Q: What does HISS give for Ta$_{Hf}$ in HZO (HfZrO$_{4}$) (#7) (net magnetization 0 μB (q = -3), 1 μB (q = -4)) (remark: the host also self-traps holes; such values missed their lab check)?
A: The emission width at 0 K (hole capture at charge -4) is 0.40 eV.